Simulation summary

| formula | space group | case | theory | remark | result |
|---|---|---|---|---|---|
| monoclinic Mn2Pd | C2/m | - | r2SCAN | - | V/N 14.7 Å^3/atom |
| monoclinic Sc2GaO4 | C2/m | - | PET-MAD, harmonic, on a structure that the potential relaxed and DFT didn't | - | lowest Γ-point optical phonon frequency from a machine-learned potential (negative if imaginary) 84 cm-1; highest Γ-point phonon frequency without LO-TO splitting (machine-learning potential) 695 cm-1; lowest cell-doubling zone-boundary phonon frequency (MLIP, imaginary modes shown as negative) 15 cm-1; largest imaginary phonon frequency from a machine-learning potential (given as negative, 0 if none) 0 cm-1; phonon ω_max (MLIP) 745 cm-1; ⟨ωph⟩ (ML potential) 356 cm-1 |
| monoclinic Y5FeRu | Cc | - | r2SCAN | - | V/N 26.3 Å^3/atom |
| orthorhombic Cr2Se2IBr | Pmm2 | - | r2SCAN+rVV10 | - | V/N 25.5 Å^3/atom |
| Ru7C | R-3m | no spin | r2SCAN | - | mass density 11.85 g/cc; cohesive energy 6.39 eV atom⁻¹; electronic density of states at the Fermi level N(EF) 0.659 per eV per atom |
| triclinic Na19Sm13Bi8O40 | P1 | - | HSE06 | 4f levels left out | calculated minimum vertical gap between the valence and conduction bands 1.73 eV; calculated Eg (with SOC) 1.40 eV |
| Tb3SnB | Pm-3m | (210) surface | r2SCAN | - | work function φ 3.18 eV |
| tetragonal V3SiO6 | I4_1/amd | - | r2SCAN+U | - | maximum local moment m_max 1.69 Bohr magnetons; net magnetization 0.00 T; energy change from FM to the most stable non-FM ordering -138 meV per magnetic atom |